Q: What does PBEsol give for a substitutional rhenium impurity at the chromium site (12-fold site) in cubic Cr23C6 in Fm-3m (sublattice concentration 1/23)?
A: The ΔE_sub is 0.61 eV.

Task: estimate the mBEEF result for a substitutional bismuth impurity at the lithium site in rhombohedral LiLa2FeO6 in R-3 (sublattice concentration 1/4) (remark: not the ground state; doubtful: it includes the strain energy of another functional's geometry).
Answer: ΔE_sub 2.71 eV

Task: estimate the PET-OMat-S (machine-learned potential) result for a substitutional barium impurity at the rubidium site in hexagonal RbAuTe in P63/mmc (sublattice concentration 1/8).
Answer: ΔE_sub -1.12 eV

Q: What does r²SCAN+rVV10 give for a substitutional palladium impurity at the nickel site in cubic Ti2Ni in Fd-3m (sublattice concentration 1/8)?
A: The ΔE_sub is -0.25 eV.

Task: estimate the MACE-MPA-0 (machine-learned potential) result for Re substituting for Mg in antifluorite Mg2Ge in Fm-3m (1 in 16).
Answer: ΔE_sub 2.76 eV

Task: estimate the r2SCAN result for a substitutional rhenium impurity at the platinum site in L1₂-ordered Pt3Ag (sublattice concentration 1/24) (remark: doubtful).
Answer: ΔE_sub 0.71 eV

Task: estimate the r2SCAN result for sodium on a lattice site in bcc In (sublattice concentration 1/32) (remark: doubtful).
Answer: ΔE_sub -0.79 eV

Task: estimate the HSE06 result for a substitutional aluminum impurity at the zirconium site in AlB2-type ZrB2 (sublattice concentration 1/8).
Answer: ΔE_sub 3.90 eV

Task: estimate the SevenNet-l3i5 (machine-learned potential) result for a substitutional calcium impurity at the lanthanum site in tetragonal Ba3Mg4La in P4/mmm (sublattice concentration 1/4) (remark: doubtful: it relaxed to a cell whose proportions differ from the given one's by over 8%).
Answer: ΔE_sub -0.08 eV

Q: What does SG4 give for a substitutional tin impurity at the arsenic site in orthorhombic Cu3AsS2Se2 in Fmm2 (sublattice concentration 1/4) (remark: doubtful: it includes the strain energy of another functional's geometry)?
A: The ΔE_sub is -1.12 eV.

Q: What does PBEsol give for a substitutional gallium impurity at the germanium site in tetragonal Cs2GeF2Cl4 in I4/mmm (sublattice concentration 1/4)?
A: The ΔE_sub is 1.05 eV.

Q: What does HSE06 give for a substitutional tin impurity at the bismuth site (site 2 of 2) in rhombohedral MgFeBi2O6 in R3 (sublattice concentration 1/8) (remark: doubtful: the run may have ended in a false, metastable or unconverged electronic or spin state)?
A: The ΔE_sub is -3.47 eV.

Q: What does HSE06 give for a substitutional cadmium impurity at the gallium site in tetragonal Ag6ZnGa in P4/mmm (sublattice concentration 1/4)?
A: The ΔE_sub is -0.19 eV.

Q: What does HSE06 give for Pb substituting for In in CaYAgIn in F-43m (1 in 8) (remark: doubtful: it includes the strain energy of another functional's geometry)?
A: The ΔE_sub is -0.45 eV.

Task: estimate the MACE-MPA-0 (machine-learned potential) result for Pt substituting for Ir in Ba2LuIrO6 in Fm-3m (1 in 4).
Answer: ΔE_sub 0.79 eV

Q: What does SCAN+rVV10 give for Se substituting for As in Cu3AsS4 in Pmn21 (1 in 4) (remark: doubtful: it includes the strain energy of another functional's geometry)?
A: The ΔE_sub is 1.65 eV.

Task: estimate the r2SCAN result for a substitutional manganese impurity at the copper site in rhombohedral Ca2Pt3Cu in R-3m (sublattice concentration 1/4).
Answer: ΔE_sub -0.46 eV

Q: What does LDA give for a substitutional gallium impurity at the beryllium site in tetragonal BeHgS2 in P-4m2 (sublattice concentration 1/8) (remark: doubtful: it includes the strain energy of another functional's geometry)?
A: The ΔE_sub is 1.73 eV.

Task: estimate the r2SCAN result for Ga substituting for Si in CdSiP2 in I-42d (1 in 8).
Answer: ΔE_sub 0.72 eV

Q: What does PET-OMat-S (machine-learned potential) give for a substitutional carbon impurity at the germanium site in hexagonal GeSb4Te7 in P-3m1 (sublattice concentration 1/4) (remark: doubtful: it includes the strain energy of another functional's geometry)?
A: The ΔE_sub is 4.18 eV.

Q: What does PBEsol give for a substitutional cobalt impurity at the ruthenium site in tetragonal NbRuNiAl in I-4m2 (sublattice concentration 1/8)?
A: The ΔE_sub is 0.31 eV.

Task: estimate the r2SCAN result for a substitutional lithium impurity at the magnesium site in tetragonal Mg4Co in I4/m (sublattice concentration 1/20).
Answer: ΔE_sub 0.29 eV

Task: estimate the PET-MAD-S 1.6 (machine-learned potential) result for As substituting for Te in Zr2N2Te in P63/mmc (1 in 6).
Answer: ΔE_sub 0.68 eV

Q: What does HSE06 give for Ga substituting for Si (site 7 of 7) in GeSi13 in Cm (1 in 65) (remark: doubtful)?
A: The ΔE_sub is 0.85 eV.

Task: estimate the PET-OMAD-S (machine-learned potential) result for As substituting for S in Zr3SSe4Te in P3m1 (1 in 4) (remark: doubtful: it includes the strain energy of another functional's geometry).
Answer: ΔE_sub 1.92 eV

Task: estimate the SevenNet-l3i5 (machine-learned potential) result for a substitutional magnesium impurity at the calcium site in orthorhombic SrCaInN in Cmcm (sublattice concentration 1/8).
Answer: ΔE_sub 0.41 eV

Task: estimate the r²SCAN+SOC result for a substitutional hafnium impurity at the scandium site in NiAs-type ScTe in P63/mmc (sublattice concentration 1/24) (remark: doubtful: it includes the strain energy of another functional's geometry).
Answer: ΔE_sub 1.80 eV

Q: What does PBEsol give for Zn substituting for Co (site 1 of 3) in TiRu2IrCo4 in C2/m (1 in 16)?
A: The ΔE_sub is 0.24 eV.

Task: estimate the SCAN result for a substitutional calcium impurity at the sodium site (12-fold site) in triclinic Na2Ge3P3 in P-1 (sublattice concentration 1/8) (remark: doubtful: it includes the strain energy of another functional's geometry).
Answer: ΔE_sub -0.25 eV

Q: What does PBEsol give for a substitutional silver impurity at the silicon site in tetragonal Pt2Si in I4/mmm (sublattice concentration 1/8) (remark: doubtful)?
A: The ΔE_sub is 3.34 eV.

Task: estimate the r²SCAN+rVV10 result for Ni substituting for Rh in LaRhC2 in P41 (1 in 8).
Answer: ΔE_sub 0.29 eV

Task: estimate the SevenNet-l3i5 (machine-learned potential) result for a substitutional lead impurity at the tin site in Ruddlesden-Popper Ba2SnO4 (sublattice concentration 1/5).
Answer: ΔE_sub 2.55 eV